First-principles data

mBJ run on Hg2Zn2TeSe3 (Fmm2), on the lattice of Cd2Zn2TeSe3 finished: computed smallest direct gap = 0.932 eV
DFT-PBE run on ordered Cd0.5Zn0.5Te (P3m1) finished: electron band mass = 0.07 m₀
PBEsol+D3 run on ordered GaP0.5As0.5 (Pmn21), ε_biax = +2% in the (001) plane, all other strains zero finished: electron band mass = 0.05 m₀
DFT (r2SCAN) run on WPb3S6 (Fm-3m), using the Ba3WS6 cell parameters finished: ⟨dNN⟩ = 2.705 angstrom, mean first-shell distance at the Pb site = 3.553 angstrom